First-principles data

* trigonal Ba$_3$Ga$_3$Si$_2$SbO$_{14}$ (space group P321): TM electron effective mass m* 0.42 m_e
* rhombohedral MgTiBr$_6$ (space group R$\bar{3}$): HSE06 (remark: doubtful) electron effective mass m* 2.34 m_e
* monoclinic C$_2$Br$_6$Zn (space group P2$_1$/c), under 2 GPa pressure: r²SCAN+rVV10 electron effective mass m* 1.01 m_e
* monoclinic PtSeBr (space group C2/m): r²SCAN+rVV10 electron effective mass m* 0.47 m_e